Within r2SCAN, an O atom (bonded to 2 In, 1 Ga and 1 Zn at 1.89 to 2.23 Å) in low-density amorphous structure of InGaZnO4 at 4.75 grams per cubic centimetre (melt-quench model no. 8, without defects) (remark: such values missed their lab check; a learned potential made the glass) is found to have a C_Q(¹⁷O) of -1.52 MHz and an asymmetry parameter η of the electric field gradient tensor of 0.11.